According to SCAN+rVV10, the point defect W<sub>Ta</sub> (4-fold site) in Ta<sub>10</sub>Ge<sub>5</sub>Si (F222) (on 1 of 20 sublattice sites) has a DOS near E<sub>F</sub> (about ±0.4 eV) of 0.404 states/eV per atom.
According to HISS, PtPdV<sub>6</sub>Si<sub>2</sub>Ge<sub>2</sub> (Pm) has a theoretical E<sub>gap</sub> of 0.0 eV.
According to DFT (PBEsol), the (100) surface of Co3Ni (Pmmn) (4.0 Å film) has a surface energy γ of 2.5 J/m².
At the PET-OMAD-S (machine-learned potential) level, In<sub>2</sub>Ga<sub>2</sub>AlAs<sub>5</sub> (I-4m2) shows a bulk modulus B<sub>0</sub> of 60 GPa.